DFT results

We ran HSE06 hybrid DFT on the Bi1 Mg2 N1 (11-20) surface (#166) (slab thickness = 4.9 Å) and found that its calculated band gap is 0.00 eV.